{"formula": "Ni1 Si1", "sg": "Pnma, #62", "case": "nitrogen interstitial migration", "xc": "DFT-r2SCAN", "remark": "not checked against measurements; one hop wasn't confirmed by a DFT saddle, so a barrier may be higher; reaching this path from the most stable site may cost more", "migration barrier for diffusion in three dimensions (without zero-point energy) [eV]": 1.12, "migration barrier for diffusion in three dimensions (with zero-point energy) [eV]": 1.09}
{"formula": "acetic acid on clean Ir(111)", "case": "coverage 0.98 per nm², intact", "xc": "r2SCAN+rVV10", "remark": "this method missed its lab check", "adsorption energy (negative if bound) [eV]": -1.00}
{"formula": "gaseous Hf(OMe)4(CO)", "case": "name: carbonyltetramethoxohafnium", "xc": "binary-encounter-Bethe (BEB) theory on Hartree-Fock orbitals with an ωB97M-V threshold", "remark": "not checked against measurements; Hartree-Fock's electronic state may differ from DFT's", "peak total electron-impact ionization cross section [Å²]": 24.0, "electron energy at the peak of the ionization cross section [eV]": 86}
{"formula": "bare α-Al2O3(0001)", "case": "band of the antisymmetric Si-C stretch of CH3 bonded to Si (mixed with the rock of CH3 bonded to Si; one mode per cell) at the reacting site after the step SiMe3(NMe2) → SiMe3* + NMe2*, 1.4 nm² cell", "xc": "r2SCAN+rVV10", "remark": "not checked against measurements; the product may have lower forms", "infrared intensity (per cell, field normal to the surface) [km/mol]": 7.6}
{"formula": "surface-hydroxylated m-HfO2(-111) (2.3 OH_t and 2.3 OH_br per nm²)", "case": "C atom (bonded to 3 H and Al, and to Hf of the surface; one of 2 alike) of intact adsorbed AlMe3, coverage 0.76 per nm²", "xc": "PBEsol ΔSCF on r2SCAN+rVV10 geometries", "remark": "not checked against measurements", "core-level C 1s binding-energy shift (relative to C bonded to 3 H and Al in gaseous AlMe3) [eV]": -1.33}
{"formula": "monoclinic ZrO2", "case": "H_i-H_i, charge +1, spin 1/2, about C1 symmetry, nucleus: Zr with 7 O at 2.07 to 2.27 Å, 3.25 Å from the atom with the most spin", "xc": "DFT-HSE06", "remark": "not checked against measurements; this charge is never the stable one", "quadrupole coupling eQVzz/h of ⁹¹Zr [MHz]": -16.1, "field-gradient asymmetry η": 0.38}
{"formula": "methyl-functionalized amorphous SiO2 (model of SiOCH) with 2.8 Si-CH3/nm² and 1.4 OH/nm²", "case": "reaction O-H* + Si(nPr)Cl3 → O-Si(nPr)Cl2* + HCl (Si(nPr)Cl3 = trichloro(propyl)silane), 1.45 nm² cell", "xc": "HSE06-D3(BJ)//r2SCAN+rVV10", "remark": "r2SCAN+rVV10 missed its lab check on barriers; one patch of a glass that a learned potential made; the slab may have a lower form", "activation barrier (from the adsorbed state) [eV]": 1.13, "transition-state energy (relative to the separated reactants) [eV]": 0.33}
{"formula": "gas-phase reaction Sc(NHMe)3 → Sc(NHMe)2 + NHMe", "xc": "a collision-limit estimate on r2SCAN-D4//PBE0-D3(BJ)", "remark": "not checked against measurements", "log10 of an upper bound on the high-pressure rate constant in s⁻¹ (200 °C)": -21.9, "log10 of an upper bound on the high-pressure rate constant in s⁻¹ (300 °C)": -14.8, "log10 of an upper bound on the high-pressure rate constant in s⁻¹ (400 °C)": -9.8}
{"formula": "otherwise H-terminated Si(001)-(2×1)", "case": "reaction Ge2H6(g) → GeH3* + GeH3* (dissociative adsorption; GeH3 goes to the Si atom and GeH3 to the P atom) at the two atoms of one dimer (bare Si and bare P), 2.36 nm² cell", "xc": "r2SCAN+rVV10", "Ge-Si distance at the transition state (a bond that the reaction forms) [Å]": 2.56, "Ge-P distance at the transition state (a bond that the reaction forms) [Å]": 3.71, "Ge-Ge distance at the transition state (a bond that the reaction breaks) [Å]": 2.57, "lower bound on the transition state's imaginary frequency [cm-1]": 73}
{"formula": "Ga substituting for one Si atom at a depth of 2.7 Å in Si-terminated IrSi(011)", "case": "axes b < a < c", "xc": "r2SCAN+rVV10 on rescaled rev-vdW-DF2 geometries", "remark": "the same calculation in rev-vdW-DF2 missed its lab check on pure metals", "substitution energy (Ga taken from gaseous GaH3 minus 3/2 H2, Si returned to solid Si) [eV]": -0.75, "segregation energy (from the like site 4.5 Å deep, negative if this site is favored) [eV]": -0.14}
{"formula": "amorphous In-Ga-Zn-O (In:Ga:Zn = 2:1:3)", "case": "O atom (bonded to 2 In and 1 Zn; to 2 In and 2 Zn without the defect; 3.67 Å from the defect) at interstitial H (charge -1; as H on metal; nearest metals Zn at 1.6 Å, Zn at 1.7 Å, In at 2.9 Å, In at 3.1 Å and Zn at 3.3 Å)", "xc": "DFT-r2SCAN", "remark": "not checked against measurements; a learned potential made the glass; usually not the lowest form at this charge; without the cell's charged background, about 0.2 eV higher per unit of positive charge; with the core hole its sign may differ", "initial-state O 1s binding-energy shift (relative to its element's mean in the defect-free film) [eV]": 0.13, "initial-state O 1s binding-energy shift (relative to the same atom without the defect) [eV]": 0.05}
{"formula": "gas-phase dissociative ionization e⁻ + IrMeF3 → IrF3 + CH3⁺ + 2 e⁻", "xc": "PBE0-D3(BJ)//ωB97X-D3(BJ)", "remark": "not checked against measurements; a ground state's spin is unsure", "thermochemical threshold energy at 0 K [eV]": 12.19}